At the r²SCAN level, Cd14Au3Na2 (#166) shows a net magnetization of 0.0 μB/atom.

At the r²SCAN level, SrAgSeF (#129) shows a net magnetization of 0.0 μB/atom.

According to vdW-DF2, (H3PO)(PI3) (P1) has a net magnetization of 0.0 μB/atom.

According to r²SCAN, Rb2As3 (#69) has a net magnetization of 0.0 μB/atom.

According to GGA-PBEsol, CoAg2F5 (#15) has a net magnetization of 0.0 μB/atom.

At the r2SCAN+rVV10 level, LiNa4I5 (#71) shows a net magnetization of 0.0 μB/atom.

At the r²SCAN level, BaEu2ZnO5 (Immm) shows a net magnetization of 1.3 μB/atom.

According to HSEsol, ZnAl2Se4 (Pmm2) has a net magnetization of 0.0 μB/atom.

According to r²SCAN, MnF2 (#227) has a net magnetization of 1.7 μB/atom.

According to r2SCAN+U, Na2TiCl6 (P-31c) has a net magnetization of 0.0 μB/atom.

According to r²SCAN, OsRuRe2 (#44) has a net magnetization of 0.0 μB/atom.

At the r2SCAN+rVV10 level, Na3GaF6 (R-3) shows a net magnetization of 0.0 μB/atom.

At the r²SCAN level, GaIr4Fe3 (#164) (remark: the magnetic order is undecided) shows a net magnetization of 0.2 μB/atom.

According to r²SCAN, ZnInSnN3 (C222) has a net magnetization of 0.0 μB/atom.

At the r²SCAN level, corundum-type V2O3 (R-3c) shows a net magnetization of 0.0 μB/atom.

At the r²SCAN level, Co2TlSbO6 (#63) shows a net magnetization of 0.0 μB/atom.

At the GGA-PBE level, LiCs5Sb2 (#194) shows a net magnetization of 0.0 μB/atom.

According to r²SCAN, CrLiNaAs (#129) has a net magnetization of 0.0 μB/atom.

At the r²SCAN level, IrRhNb (#62) shows a net magnetization of 0.0 μB/atom.

According to GGA-PBE, PbS (#176) has a net magnetization of 0.0 μB/atom.

According to r2SCAN+U, Th2FeLaO6 (#166) has a net magnetization of 0.0 μB/atom.

At the r2SCAN+D3 level, (NHCl2)(Cl2) (C2/m) shows a net magnetization of 0.0 μB/atom.

At the r2SCAN+rVV10 level, CrCuRbF6 (#62) (remark: the magnetic order is undecided) shows a net magnetization of 0.0 μB/atom.

At the r²SCAN level, Sr2LuGaO5 (Ima2) shows a net magnetization of 0.0 μB/atom.